First-principles data

- La2YSc (space group C2/m): DFT-r2SCAN nearest neighbours (La–Sc) 3.44 Å, nearest neighbours (La–Y) 3.48 Å
- C10H10Br6N2O2U (space group P-1): r²SCAN+rVV10 nearest neighbours (U–Br) 2.81 Å
- thenardite-type Ag$_{2}$SO$_{4}$: DFT-r2SCAN nearest neighbours (S–O) 1.49 Å, nearest neighbours (Ag–O) 2.36 Å
- RhPt$_{9}$In$_{2}$ (space group P4/mmm): DFT-r2SCAN nearest neighbours (Pt–Pt) 2.76 Å, nearest neighbours (Rh–Pt) 2.76 Å, nearest neighbours (Pt–In) 2.82 Å